First-principles data

Calculations on amorphous Si0.5Sr0.5O1.09N0.27 on GaN with r2SCAN meta-GGA (remark: a learned potential made the glass) yield an electronic dielectric constant of the gate insulator of 2.872.